Computed values

At the r2SCAN level, the (010) TaNb2CN2 surface [Imm2] (8.8 Å slab) shows a D(E) averaged from about 0.2 eV below to about 0.2 eV above E_F of 0.324 states/eV per atom.

According to PBE, the (11-20) surface of HfNbN2 [P-6m2] (4.6 Å film) has a D(E) averaged from about 0.2 eV below to about 0.2 eV above E_F of 0.726 states/eV per atom.